SrCoF6 (R-3m) (+0.75% uniaxial strain along [1-100]) was studied in DFT-HSE06 (remark: doubtful: a missing or small moment may come from starting with too little spin, or none), where its calculated band-gap energy equals 3.1 eV.